First-principles data

| Crystal | Symmetry | Functional | Excess enthalpy over a mechanical mixture of Pm3̄n Mo₃Rh and Pm3̄n Mo₃Pb [meV per atom] |
|---|---|---|---|
| Mo6RhPb | Pm-3 | RPA@r²SCAN | 20.29 |